Calculated properties

| Formula | Symmetry | Case | Method | Remark | Result |
|---|---|---|---|---|---|
| the aqueous cleavage of the Ta-O bond of TaO(OH)2-OTaO(OH)2 (a cluster model of Ta2O5) by H3PO4 | - | 3 further explicit waters, etchant at 1 mol/L, a path on which the metal first binds the new group | ωB97M-V/C-PCM//B3LYP-D4 | this method missed its lab check; includes the metal's uptake of water; the metal may hold too few waters; forms with a further bridge, which can be much lower, were left out | relative Gibbs energy of the post-reaction complex (25 °C, separated reactants as zero) -97.6 kJ mol⁻¹ |
| monoclinic zirconia | P2_1/c | Zr monovacancy, charge -1, spin 1/2, about C1 symmetry, nucleus: Zr with 7 O at 2.03 to 2.29 Å, 3.13 Å from the atom with the most spin | DD-PBE0 on HSE06 geometries | the state is in doubt; the isotropic part lacks core polarization | axial hyperfine parameter b of ⁹¹Zr (defined by A∥ = a + 2b) -0.68 MHz |
| interstitial O in amorphous Ga2O3 | - | at a site where it rests at charge 0 as a peroxide ion, with O bonded to Ga at 1.88 Å, Ga at 2.15 Å, and O bonded to Ga at 1.98 Å, Ga at 2.08 Å | HSE06 (relaxed in HSE06) | a learned potential made the glass; not checked against measurements, and a related check on crystals missed; one site in one model | effective electron–electron correlation energy U -0.49 eV |
| clean w-ZnO(10-10) | - | etch step CHF3(g) → CHF2 (on 1 O) + F (on 2 Zn) (CHF3 breaking its C-F bond), cell area 1.34 nm² | transition-state theory on HSE06-D3(BJ)//r²SCAN+rVV10 | not checked against measurements; a lower path may exist | log10 of the rate of passage through the TS in s⁻¹ per free site from the gas-phase reactant at 1 Torr and 25 °C -30.9; log10 of the rate of passage through the TS in s⁻¹ per free site from the gas-phase reactant at 1 Torr and 250 °C -16.8; log10 of the rate of passage through the TS in s⁻¹ per free site from the gas-phase reactant at 1 Torr and 600 °C -9.0; common logarithm of the rate coefficient in s⁻¹ for crossing the barrier from the adsorbed state at 25 °C -27.3; common logarithm of the rate coefficient in s⁻¹ for crossing the barrier from the adsorbed state at 250 °C -10.2; common logarithm of the rate coefficient in s⁻¹ for crossing the barrier from the adsorbed state at 600 °C -1.1 |
| cubic cobalt disilicide | Fm-3m | free-standing 0.6 nm diameter [100] nanowire, 12-atom Co4Si8 repeat unit | PBEsol on rescaled r²SCAN geometries | not checked against measurements; partly reconstructed from the ideal cut | energy ΔE above the bulk crystalline phase (T = 0 K) 1.172 eV/atom; surface excess energy based on nominal area at 0 K 2.25 J/m^2 |
| gaseous AsH(CF3) | - | name: hydrido(trifluoromethyl)arsenic | CCSD(T)//ωB97X-D3(BJ) | not checked against measurements | vertical ionisation energy (VIE) 9.85 eV; IP_ad (cation rearranges during geometry optimization) 8.81 eV; electron affinity at the fixed neutral geometry 1.83 eV; EA_ad 1.96 eV; first VDE of the corresponding monoanion 2.06 eV |
| TS1 for Si–N bond cleavage in Si(OH)2F–NHSiH3 (silicon nitride cluster model) by HF2⁻ in water | - | 3 further explicit waters, etchant at 1 mol/L, associative path; at this point: Si-F forms and H transfer | B3LYP-D4/C-PCM | - | Si(central)–N(leaving) bond length 1.704 Å; imaginary frequency magnitude 145 1/cm; internuclear distance of the nascent Si–F bond 2.361 Å; angle θ between the incipient bond and the bond to the leaving group (LG) 78 ° |
| an isolated pair of neutral Ne and Pt atoms | - | lowest electronic state found | scalar-relativistic r²SCAN | - | energy of the highest occupied orbital at an internuclear distance of 0.6 Å -5.95 eV; energy of the highest occupied orbital at an internuclear distance of 0.7 Å -5.58 eV; energy of the highest occupied orbital at an internuclear distance of 0.8 Å -4.86 eV; energy of the highest occupied orbital at an internuclear distance of 0.9 Å -4.13 eV; energy of the highest occupied orbital at an internuclear distance of 1 Å -3.74 eV; energy of the highest occupied orbital at an internuclear distance of 1.1 Å -3.98 eV |